DFT results

## rhombohedral ZrSiC2 (R3m), +1.5% uniaxial strain parallel to [0001]
HSE06@PBE results
calculated minimum direct energy gap: 1.794 eV

## MnFeP2Se6, sheet, on the lattice of MnFeP2S6
GGA-PBEsol results
net magnetic moment μ: 0.50 Bohr magnetons per atom